Calculated properties

* isolated slab with 8 metal-atom layers built from bulk ferroelectric Pca21 Hf$_{0.5}$Zr$_{0.5}$O$_2$ in the (101) orientation, polar c axis, layer-by-layer Hf/Zr ordering, OH⁻ and H⁺ adsorbed on the positive and negative faces respectively, each at 2 per 37 Å²: one-shot HSE06 on r2SCAN+rVV10 orbitals and geometries (remark: not checked against measurements; it may have no barrier to the lower form; sensitive to the arrangement of H; only metastable; the k-mesh can miss a band edge) depth of the bulk conduction band minimum below the vacuum level of the positive polar face 0.89 eV, bulk-based EA of the negatively polarized surface 0.32 eV
* m-ZrO$_2$ (001) slab in vacuum (P21/c, 6 cation layers), biaxially strained by +3%, no adsorbates: r2SCAN+rVV10 (remark: not checked against measurements; the k-mesh can miss a band edge) E$_{ea}$ relative to the bulk conduction-band edge (mean of both sides) 3.35 eV
* a free-standing (110) film of 8 cation layers cut from monoclinic (P21/c) HfO2, at -1.5% biaxial strain, bare: one-shot HSE06 on r2SCAN+rVV10 orbitals and geometries (remark: not checked against measurements; the k-mesh can miss a band edge) E$_{ea}$ relative to the bulk conduction-band edge (mean of both sides) 1.12 eV